Calculated properties

- an isolated pair of neutral I and Tl atoms, lowest electronic state found, classical scattering by the repulsive part of the potential, Tl striking I at rest, by laboratory energy: scalar-relativistic r2SCAN (remark: not checked against measurements) Sn(E = 261 eV) 752 eV Å², Sn(E = 783 eV) 1480 eV Å², Sn(E = 2611 eV) 2890 eV Å², Sn(E = 7832 eV) 4830 eV Å²
- Ni + Zr system (two neutral atoms in free space), lowest-energy electronic solution found, classical scattering integral over the repulsive part of the pair potential, Ni impact on Zr at rest, energy as E_lab: scalar-relativistic r2SCAN (remark: not checked against measurements) Sn(E = 164 eV) 286 eV Å², Sn(E = 493 eV) 554 eV Å², Sn(E = 1643 eV) 1070 eV Å², Sn(E = 4930 eV) 1690 eV Å²
- Ca + Re system (two neutral atoms in free space), lowest-energy electronic solution found, classical scattering integral over the repulsive part of the pair potential, Re impact on Ca at rest, energy as E_lab: scalar-relativistic r2SCAN (remark: not checked against measurements) Sn(E = 565 eV) 682 eV Å², Sn(E = 1694 eV) 1300 eV Å², Sn(E = 5646 eV) 2420 eV Å², Sn(E = 16938 eV) 3810 eV Å²
- Sc + Br system (two neutral atoms in free space), lowest-energy electronic solution found, classical scattering integral over the repulsive part of the pair potential, Br impact on Sc at rest, energy as E_lab: scalar-relativistic r2SCAN (remark: not checked against measurements) Sn(E = 278 eV) 527 eV Å², Sn(E = 833 eV) 938 eV Å², Sn(E = 2777 eV) 1530 eV Å², Sn(E = 8332 eV) 2250 eV Å²
- Ba + Pb system (two neutral atoms in free space), lowest-energy electronic solution found, classical scattering integral over the repulsive part of the pair potential, Ba impact on Pb at rest, energy as E_lab: scalar-relativistic r2SCAN (remark: not checked against measurements) Sn(E = 166 eV) 519 eV Å², Sn(E = 499 eV) 990 eV Å², Sn(E = 1663 eV) 1900 eV Å², Sn(E = 4988 eV) 3170 eV Å²
- C + La system (two neutral atoms in free space), lowest-energy electronic solution found, classical scattering integral over the repulsive part of the pair potential, C impact on La at rest, energy as E_lab: scalar-relativistic r2SCAN (remark: not checked against measurements) Sn(E = 109 eV) 46.2 eV Å², Sn(E = 326 eV) 80.6 eV Å², Sn(E = 1086 eV) 127 eV Å², Sn(E = 3259 eV) 168 eV Å²
- F + Se system (two neutral atoms in free space), lowest-energy electronic solution found, classical scattering integral over the repulsive part of the pair potential, F impact on Se at rest, energy as E_lab: scalar-relativistic r2SCAN (remark: not checked against measurements) Sn(E = 124 eV) 99.9 eV Å², Sn(E = 372 eV) 184 eV Å², Sn(E = 1241 eV) 292 eV Å², Sn(E = 3722 eV) 395 eV Å²
- Zn + Tc system (two neutral atoms in free space), lowest-energy electronic solution found, classical scattering integral over the repulsive part of the pair potential, Zn impact on Tc at rest, energy as E_lab: scalar-relativistic r2SCAN (remark: not checked against measurements) Sn(E = 167 eV) 330 eV Å², Sn(E = 500 eV) 615 eV Å², Sn(E = 1668 eV) 1130 eV Å², Sn(E = 5003 eV) 1850 eV Å²